Calculated properties

Crystal & Symmetry & Case & Theory & Remark & E$_{f}$ [eV] \\
\hline
Pd5Al2 & P-1 & neutral Al vacancy, 28-atom cell, Al-rich & r2SCAN & - & 3.02 \\
Y$_{3}$ScO$_{6}$ & #36 & neutral scandium vacancy, 40-atom cell, from the pure elements & r²SCAN+D3(BJ) & doubtful: it includes the strain energy of another functional's geometry & 12.81 \\